DFT results

Zr3SnB [Cmcm, no. 63] by r²SCAN => reflectivity for light of wavelength 450 nm 45 %, reflectivity for light of wavelength 550 nm 45 %, reflectivity for light of wavelength 633 nm 47 %, reflectivity for light of wavelength 650 nm 47 %